Simulation summary

| Compound | System | Method | Remark | Result |
|---|---|---|---|---|
| clean (110) facet of Mo | reaction SiH2(NEt2)2 → SiH(NEt2)2* + H* (SiH2(NEt2)2 = bis(diethylamino)silane), 1.12 nm² cell | RPBE//r2SCAN+rVV10 | not checked against measurements | ΔE_r for forming the adsorbed products from the non-interacting reactants -1.22 eV |
| amorphous InGaZnO4 surface with an OH density of 6.9 nm⁻² | reaction O-Ti(NMe2)3* + H2O → O-Ti(NMe2)2(OH)* + HNMe2 (co-reactant's ligand exchange; following O-H* + Ti(NMe2)4 → O-Ti(NMe2)3* + HNMe2; the grafted Ti is bonded to two O of the surface), 1.16 nm² cell | r2SCAN+rVV10 | one patch of a glass that a learned potential made | zero-point vibrational energy (ZPVE) correction to the barrier height, measured from the adsorbed state -0.07 eV; zero-point vibrational energy (ZPVE) correction to the TS energy, relative to the separated reactants 0.04 eV; ZPE(adsorbed state before reaction) − ZPE(separated reactants) 0.11 eV; zero-point vibrational energy (ZPVE) correction to the reaction energy between separated reactants and separated products 0.07 eV |
| gaseous nPr | name: propyl radical | ωB97M-V without VV10//ωB97X-D3(BJ) | not checked against measurements | α_iso (static, electronic) 6.06 Å^3 |
| MFM capacitor at 0 V (ferroelectric: tetragonal P4mm PbTiO3 (001), both electrodes: Pt (001)) | 13 cation planes thick, ending in PbO, fcc Pt strained to fit the film, abrupt single-domain model, at the interface that the polarization points toward | r2SCAN+rVV10 | not checked against measurements | area-normalised count of contacts from film lead to electrode platinum 6.6 per nm²; closest Pb(film)···Pt(electrode) contact 2.66 angstrom; interatomic distance averaged over Pb(film)···Pt(electrode) contacts 2.66 angstrom |
| In2O3 (cubic, Ia-3) with a substitutional Y content of 9.5×10²⁰/cm³ (3.12% of In lattice sites) | periodic array of neutral dopants, site beside 6 O, at the undoped r2SCAN lattice, site symmetry 2, no spin-orbit coupling | TASK on r2SCAN geometries | the same calculation in HSE06 missed its lab check; another form is close in energy, and other methods may prefer it | theoretical energy gap change due to doping, between the band edges of host character 0.113 eV |
| α-cristobalite SiO2(101) with 4.9 single silanols per nm² | Zn atom (in C2H7HfO3Zn; bonded to 2 O and C) of the adsorbed product of the step Hf-O-H* + ZnEt2 → Hf-O-ZnEt* + C2H6 (earlier: HfCl4 binds at O-H and loses Cl as HCl, then H2O replaces the grafted group's Cl with OH, releasing HCl (three times)), coverage 0.61 per nm² | PBEsol ΔSCF on r2SCAN+rVV10 geometries | not checked against measurements; the product may have lower forms | core-level Zn 2p3/2 binding-energy shift (relative to Zn bonded to 2 C in gaseous ZnEt2) -0.32 eV |
| polar orthorhombic (Pca21) HfO2 with Ca on 3.12% of the cation sites and compensating vacancies on 1.56% of the O sites | (111) film at +1% biaxial strain, one quasi-random Hf31CaO63 cell, single domain, axis 1 the long one and 3 along the polarization as counted from fluorite | PBEsol | not checked against measurements | elastic constant C11 344 GPa; elastic constant C22 375 GPa; elastic constant C33 375 GPa; elastic constant C23 122 GPa; elastic constant C13 104 GPa; elastic constant C12 132 GPa |
| amorphous Ta50Si20N30 with one Ta atom replaced by Zn | mean over sites | r²SCAN | a learned potential made the glass | net atomic charge of Zn from Bader analysis 0.37 e; Bader region volume of the Zn atom 12.7 Å^3; atomic magnetic moment of Zn 0.0 μB; minimum interatomic distance to Zn 2.11 angstrom |
| intermediate in the aqueous cleavage of the Si-O bond of SiH(OSiH3)2-OSiH3 (a cluster model of hydrogen silsesquioxane) by OH⁻ | 3 further explicit waters, etchant at 1 mol/L, associative path; at this point: adduct | B3LYP-D4/C-PCM | - | Si–O_LG distance (LG: leaving group) 1.783 angstrom |
| bare TiN(100) | WF6 adsorbed on a full inhibitor layer of bis(dimethylamino)dimethylsilane (bound by SiMe2(NMe2)2 → SiC4H12N* + C2H6N*; 1.1 per nm²), 1.78 nm² cell | transition-state theory on r2SCAN+rVV10 | not checked against measurements; with estimated vibrations | Arrhenius activation energy for molecular desorption (400 °C) 3.40 eV; log10 A (s⁻¹), molecular desorption, 400 °C 17.9; log10(k_des/s⁻¹) for molecular desorption at 250 °C -14.9; log10(k_des/s⁻¹) for molecular desorption at 400 °C -7.6; log10(k_des/s⁻¹) for molecular desorption at 550 °C -3.0 |
| the gas-phase reaction Ga(OEt) → Ga(OH) + C2H4 | - | CCSD(T)//PBE0-D3(BJ) | not checked against measurements | one-step activation enthalpy at 298 K 268.1 kJ/mol |
| antipolar orthorhombic (Pbca) ZrO2 with Ca on 3.12% of the cation sites and compensating vacancies on 1.56% of the O sites | clamped to the polar phase's (111) plane at 0% biaxial strain, in its own lowest orientation, one quasi-random Zr31CaO63 cell | PBEsol | not checked against measurements | shortest edge length of the pseudo-cubic unit cell 5.039 angstrom; intermediate pseudocubic lattice constant 5.092 angstrom; largest pseudocubic lattice parameter 5.259 angstrom |